DFT results

Compound	Symmetry	Method	Density [g/cm³]	Energy above competing phases [meV/atom]	Cohesive energy [eV/atom]	States at Fermi level [per eV per atom]
rhombohedral Sc2SiTe	R-3m, rhombohedral	DFT-r2SCAN	4.40	45	4.81	0.15
orthorhombic AlCoGa2	Cmcm, orthorhombic	DFT-r2SCAN	6.74	87	3.68	0.26